We ran r2SCAN+rVV10 on a 2-atom Re cluster on a free monolayer of MoS2, with one top S in 16 missing (unreacted with the surface) (remark: this method missed its lab check; only one of the forms has an atom in the vacancy; rests on an intact structure that is metastable against reacting with the surface; the flat form isn't level) and found that its energy change on going from the flat-lying to the heaped or upright form is 2.87 eV.
When a bilayer of BiTeI (Te-Bi-I from the bottom) in AbC BcA stacking (anion positions in capital letters, lowest atomic plane first) is calculated with rev-vdW-DF2 (remark: not checked against measurements; sensitive to the choice of valence shells), the energy difference ΔE from the AbC AbC configuration is 11.12 meV per unit cell and the interlayer gap Δz between the interfacial atomic planes is 3.262 angstrom.
When an O atom (bonded to 1 In and 2 Zn; to 2 In and 2 Zn without the defect; 2.80 Å from the defect) at an O vacancy holding one H (charge -1; as H on metal; the missing O was bonded to 3 In and 1 Zn; nearest metals Zn at 1.8 Å, In at 1.9 Å, Zn at 2.0 Å, In at 2.8 Å and In at 3.7 Å) in amorphous In-Zn oxide (In:Zn = 1:3) is calculated with r²SCAN (remark: such values missed their lab check; a learned potential made the glass; it may ionize in a larger cell; metals trap two of the electrons, and in HSE06 such forms are almost never as stable as charge +1; includes a lasting rearrangement of the glass), the NQCC C_Q for ¹⁷O is 3.97 MHz and the electric-field-gradient (EFG) asymmetry η is 0.20.
When the reaction Rh(acac)(cod)* → Rh(cod)* + acac* on Rh(211) precovered with 7.3 CO per nm² (1.78 nm² cell, acac: acetylacetonate, cod: 1,5-cyclooctadiene) is calculated with optB88-vdW//rev-vdW-DF2 (remark: the same calculation in rev-vdW-DF2 missed its lab check on clean surfaces' barriers; no saddle, and the path may rise further), the barrier along the proposed path, relative to the adsorbed reactant is 0.58 eV and the E_max of the proposed path vs. gas-phase reactant is -1.64 eV.
We ran DD-RSH-CAM on Rh on Pb's site in galena (PbS) (space group Fm-3m) (remark: this method missed its lab check) and found that its highest stable charge state is 1 e.
We ran HSE06 on r2SCAN geometries on an O atom (bonded to 2 In and 2 Zn; 3.16 Å from the defect) at an O vacancy holding one H (charge +1; as H on metal; the missing O was bonded to 3 In and 1 Zn; nearest metals Zn at 2.0 Å, In at 2.1 Å, In at 2.2 Å, In at 2.8 Å and In at 3.5 Å) in amorphous indium zinc oxide with an atomic In:Zn ratio of 2:1 (remark: such values missed their lab check; a learned potential made the glass; the sign means little, as η is near 1) and found that its NQCC C_Q for ¹⁷O is -1.64 MHz.
When a C atom (bonded to 3 H and Si; one of 3 alike) of intact adsorbed SiMe3(OMe) on clean monoclinic ZrO2(-111) slab (adsorbate coverage of 0.75 per nm²) is calculated with r2SCAN on r2SCAN+rVV10 geometries (remark: at best metastable, as a reacted form is lower), the ground-state partial charge on C from Bader analysis is -0.60 e, the atoms-in-molecules (AIM) charge on C with the core vacancy present and its charge counted is -1.38 e, the Bader electron gain ΔN of the adsorbate in response to core ionization (overestimates the transferred charge) is 0.08 and the initial-state C 1s CLS range over like atoms (max − min) is 0.56 eV.
We ran optB86b-vdW on r2SCAN geometries on migration of the Cr interstitial in orthorhombic nickel monosilicide (NiSi) (space group Pnma) (c > a > b) and found that its μ(Cr) in the lowest-energy state is 0.68 Bohr magnetons.
We ran rev-vdW-DF2 on N2H4 adsorbed on Ir(211) precovered with 1.8 CH2CHCH2 per nm² (1.09 nm² cell) and found that its nearest-neighbour N_ads–Ir_surf distance is 2.16 angstrom, its longest N–H bond in the adsorbed species is 1.05 angstrom and its N–N bond distance in the adsorbate is 1.47 angstrom.
We ran ωB97M-V/C-PCM//B3LYP-D4 on the Si–C bond-breaking reaction of Si(OH)2F-CH2SiH3 (a cluster modeling SiC or SiCO) with NH2O⁻ in water (microsolvated by 3 extra waters, 1 mol/L etchant, associative route) (remark: this method missed its lab check; the change with temperature is unreliable; B3LYP-D4 and ωB97M-V disagree, so the saddle may be misplaced) and found that its log₁₀(k_TST/s⁻¹) per bond (80 °C, [etchant] = 1 M) is -8.4.
We ran r²SCAN on an extra Br atom in amorphous Ta36Si14N50 (in one cell, at the highest saddle of the easiest endless path, with nearby atoms Si 2.23, Si 2.27, Ta 2.72, Ta 2.88, Ta 3.35, Ta 3.38, Ta 3.40 Å away, without zero-point energy) (remark: not checked against measurements; a most stable site has a host atom moved to another place, and a lower one may have been missed; one hop may have a higher saddle; an unconverged hop may be higher; for H in metallic glasses such barriers are mostly above the measured ones; a learned potential made the glass) and found that its Ea,diff is 4.61 eV.
We ran r2SCAN+rVV10 on the reaction Ga-O + HF → Ga-F + H-O of one molecule with one Ga-O bond in amorphous Ga2O3 (at one 1.78 Å bond picked for a low product, with the attacked Ga bonded to 4 O, and the leaving O to 2 Ga at an angle of 140° to the bond, in the product) (remark: a learned potential made the glass; other bonds change too; the molecule falls apart with no barrier; the attacked bond doesn't fully break) and found that its q_Bader(attacked Ga) is 2.03 e, its leaving O Bader charge is -1.32 e, its Bader charge of the fluorine from the molecule is -0.80 e and its Bader charge q(H) of the transferred atom is 0.65 e.
When In-site Mg in monoclinic ordered In0.125Al0.875N (space group Cm) (chemically ordered alloy) is calculated with DD-RSH-CAM (remark: this method missed its lab check), the (+1/0) donor level above the valence band is 0.62 eV and the (+1/0) donor level below the conduction band is 4.59 eV.
When an O atom (bonded to 2 Ga and 2 Zn; 3.36 Å from the defect) at an O vacancy (charge +2; the missing O was bonded to 1 Ga and 3 Zn; nearest metals Zn at 2.0 Å, Zn at 2.0 Å, Ga at 2.2 Å, Zn at 2.8 Å and Ga at 3.0 Å) in amorphous phase of In-Ga-Zn-O with 1:3:6 cation stoichiometry is calculated with HSE06 on r2SCAN geometries (remark: such values missed their lab check; a learned potential made the glass; includes a lasting rearrangement of the glass), the NQCC C_Q for ¹⁷O is -2.84 MHz.
We ran r2SCAN+rVV10//rev-vdW-DF2 on dissociation of adsorbed SiCl4 into SiCl3* and Cl* on the Co/Si-terminated (100) surface of CoSi at a Cp precoverage of 1.9 nm⁻² (slab area 1.56 × 10⁻¹⁴ cm² per cell) (remark: the same calculation in rev-vdW-DF2 missed its lab check on clean surfaces' barriers; DFT didn't follow the whole path; the slab's lower magnetic state isn't used; the clean surface's cell may differ in width) and found that its ΔETS relative to the clean surface (gas-phase reference for both) is -0.25 eV.
When the etch step (*N)2SiF2 + SF4(g) → (*N)SiF3 + *N(SF3) (SF4 breaking the Si-N back bond; once the site has reacted with 1 HF; the site also has a dative bond to *NH2) on NH2/NH-terminated β-Si3N4(0001) (6.0 NH2/nm², 6.0 NH/nm²) (simulation box with 1.50 nm² in-plane area) is calculated with rev-vdW-DF2//r2SCAN+rVV10 (remark: not checked against measurements), the ΔE_ads prior to reaction (< 0 when bound) is -0.70 eV and the reaction energy ΔEr (product relative to isolated reactants) is 0.39 eV.
We ran r2SCAN-D4/SMD//B3LYP-D4 with no outer waters on the aqueous conversion of [Co(CH2N5)(CH3N5)(OH)(H2O)3]⁺ (octahedral, singlet, ligand bound by 2 ring N, protonated at ring N) to [Co(CH2N5)2(H2O)4]⁺ (octahedral, singlet, ligand bound by 2 ring N) (balanced by liquid water; ligand, in any protonation state: 5-aminotetrazolate) (remark: not checked against measurements) and found that its change in standard Gibbs free energy at 25 °C is 29.6 kJ mol⁻¹.
We ran HSE06 on r2SCAN geometries on an extra Rh atom in amorphous In2O3 (charge -1, Fermi level at mid-gap, mean over cells' lowest sites) (remark: not checked against measurements; a learned potential made the glass; charge or spin leaves the guest in some cells; an electronic state is unsure) and found that its E_sol vs. isolated Rh atom is -2.27 eV.
We ran DLPNO-CCSD(T)/CBS//B3LYP-D4 plus ωB97M-V/SMD solvation on the reaction of HF2⁻ with SiF3-SiH2CH3 in water breaking the Si-Si bond (cluster model of carbon-doped Si) (microsolvated by 3 extra waters, 1 mol/L etchant, associative route) (remark: this method missed its lab check) and found that its ΔG‡(25 °C, largest rise from reactants or any earlier minimum) is 94.1 kJ mol⁻¹ and its log₁₀(k_TST/s⁻¹) per bond (25 °C, [etchant] = 1 M) is -3.7.
When the reaction Si-O + H2 → Si-H + H-O of one molecule with one Si-O bond in non-crystalline MgSiO3 (one site selected for a low-lying product, d(Si–O) = 1.62 Å, attacked Si with 4 O neighbors, leaving O with 1 Si and 2 Mg, ∠ at O = 91° and 170° from this bond) is calculated with r2SCAN on r2SCAN+rVV10 geometries (remark: barely checked against measurements; a learned potential made the glass; other bonds change too; probably about 0.2 eV too low, to judge by coupled cluster on molecules; the search is unsure in glasses with a metal; includes the molecule's move from another atom, where it may react more easily), the energy barrier relative to the most stable pre-reaction complex at the bond is 1.99 eV.
When As on Ga's site next to O on As's site in zinc-blende GaAs (space group F-43m) (charge 0, spin 1/2, about C3v symmetry, nucleus: O with 3 Ga at 1.98 Å, part of the defect, 3.11 Å from the atom with the most spin) is calculated with r2SCAN on HSE06 geometries (remark: this charge is never the stable one; the cell is far too small for this state; in a test radical the isotropic part was over 25% off the all-electron value), the isotropic hyperfine parameter a for ¹⁷O is -160 MHz and the ¹⁷O dipolar hyperfine coupling T (A∥ = a_iso + 2T) is -1.68 MHz.
When a Zr atom (bonded to 6 O at 1.94 to 2.49 Å; 2.6 Å from the defect's centre; 0.5 Å into the amorphous ZrO2 from the interface) at an O vacancy (charge +2; 2.0 Å into the amorphous Al2O3 from the interface) in a stack of a-ZrO2 on a-Al2O3 is calculated with r2SCAN ΔSCF on HSE06 geometries (remark: atoms' shifts narrowly missed their lab check; one small model of the interface; includes a wider rearrangement of the stack), the Zr 3d BE shift (reference: mean peak position inside the amorphous ZrO2, defect absent) is 0.40 eV.
When an isolated Mg atom on 2×1-reconstructed Ge(100) with each dimer atom capped by one H is calculated with rev-vdW-DF2 (remark: the same calculation in r2SCAN+rVV10 missed its lab check on metal adatoms), the energy change on adsorbing an isolated atom on the surface (negative if bound) is -0.328 eV.
When Ti-site Tc in antiferrodistortive strontium titanium oxide (N↑ − N↓ equivalent to 0 μB at q = +3 and 1 μB at q = +2) is calculated with HSE (remark: depends on the cell's size; may include a distortion of the host itself), the total mass-weighted distortion ΔQ (+3/+2) is 2.09 amu^½ Å and the largest shift in atomic position between the relaxed +3 and +2 charge states is 0.11 angstrom.